First-principles data

Within r²SCAN, grain boundary diffusion of Ta along the Σ5 (310)[001] symmetric tilt grain boundary in fcc Cu (remark: this method missed its lab check) is found to have a substitutional Ta energy relative to the most stable Ta site there of 0.00 eV, an energy of the Ta_Cu–V_Cu pair relative to the most stable Ta state there of 0.72 eV and a relative energy of the Ta interstitial or interstitialcy, referenced to the most stable Ta state there of 0.32 eV.